(NH4)2CuCl4·2H2O (P42/mnm): theory against experiment

### Density
| source | value | notes |
|---|---|---|
| r2SCAN+rVV10 | 2.13 g/cm³ | calculated |
| lab | 1.993 g/cm³ | 298 K |
| lab | 1.98 g/cm³ | tetragonal |